Simulation summary

wurtzite GaN (space group P63mc), interstitial Ag
functional: HSE06 + a hydrogenic model with r2SCAN's band mass
remark: a lower state may be missing; less sure for a partly filled d or f shell; the host's gap may be too narrow; this method missed its lab check
ε(1+/0) − E_v: 3.19 eV
E_c − ε(1+/0): 0.03 eV

bixbyite In2O3 (space group Ia-3, cubic), point defect Li_In, In site with O coordination number 6 and average bond distance 2.19 Å, supercell moment 1 μB for charge +1, 0 μB for charge 0
functional: HSE06
remark: the same atoms are lower as another defect
ε(1+/0) − E_v: 0.59 eV
E_c − ε(1+/0): 2.01 eV

germanium atom replacing selenium in a free-standing 2H-MoSe2 monolayer
functional: rev-vdW-DF2
remark: such values missed their lab check
ε(1+/0) − E_v: -0.18 eV
E_c − ε(1+/0): 1.68 eV
vacuum-aligned ε(+1/0): -5.72 eV
ε(0/1−) − E_v: 0.82 eV
E_c − ε(0/1−): 0.67 eV
vacuum-aligned ε(0/-1): -4.71 eV

sapphire (Al2O3), point defect Br_O, total magnetization (μB): 1 for q = 0, 0 for q = -1
functional: HSE06
remark: one charge is never the lowest (negative U)
ε(0/1−) − E_v: 7.23 eV
E_c − ε(0/1−): 0.88 eV